FeSi-type CoGe
functional: r2SCAN
remark: doubtful: it includes the strain energy of another functional's geometry
ΔEf: -0.03 eV per atom

Cs2LuAgI6 in Fm-3m, +2.25% shear strain between [110] and [001]
functional: PBE
computed band gap Eg: 2.08 eV